| Formula | Functional | Result |
|---|---|---|
| ZrN (B1) under conditions of nitrogen richness 0.2 | PBE | average WF 2.27 eV; facet-to-facet variation in work function 0 meV |
| RhBe (B2) at Be richness 0.6 | PBE | average WF 4.29 eV; mean surface stress ⟨f⟩ -0.459 N/m |
| AgZn (B2) under conditions of zinc richness 0.32 | PBE | average WF 4.39 eV; facet-to-facet variation in work function 97 meV; mean surface stress ⟨f⟩ 1.13 N/m |